When neutral $\mathrm{V_{Sb}}$ in ullmannite-type NiSbSe (24-atom cell, from the pure elements) is calculated with r2SCAN, the E$_f$ is 1.56 eV.
When neutral $\mathrm{Cr_{i}}$ in alpha-Cr$_2$O$_3$ (40-atom cell, Cr-rich) is calculated with rSCAN (remark: doubtful: it includes the strain energy of another functional's geometry), the E$_f$ is 5.27 eV.
When neutral $\mathrm{V_{Sb}}$ (site 1 of 6) in gallium aluminum antimonide (Ga$_3$AlSb$_4$) (space group #8) (32-atom cell, from the pure elements) is calculated with r2SCAN+rVV10+SOC (remark: doubtful: it includes the strain energy of another functional's geometry), the E$_f$ is 3.23 eV.
We ran PBEsol on neutral $\mathrm{V_{Te}}$ (next to 2 Mg and 2 Zn) in magnesium cadmium zinc telluride (MgCdZn$_2$Te$_4$) (space group #115) (32-atom cell, from the pure elements) (remark: doubtful: it includes the strain energy of another functional's geometry) and found that its E$_f$ is 3.36 eV.
When neutral $\mathrm{Ta_{i}}$ in body-centered cubic Ta (32-atom cell, from the pure elements) is calculated with r2SCAN, the E$_f$ is 6.85 eV.
When neutral $\mathrm{Ga_{i}}$ in indium gallium nitride (In$_3$GaN$_4$) (space group #156) (32-atom cell, from the pure elements) is calculated with r2SCAN+D3(BJ) (remark: doubtful: it includes the strain energy of another functional's geometry), the E$_f$ is 4.60 eV.
When a neutral Co vacancy in MnCoNi6 (space group P4/mmm) (32-atom cell, from the pure elements) is calculated with r2SCAN (remark: doubtful: it includes the strain energy of another functional's geometry), the E$_f$ is 1.34 eV.
We ran PBE+D3(BJ) on neutral $\mathrm{V_{As}}$ (site 4 of 6) in GaB$_5$As$_6$ (space group #8) (36-atom cell, from the pure elements) (remark: doubtful: it includes the strain energy of another functional's geometry) and found that its E$_f$ is 5.20 eV.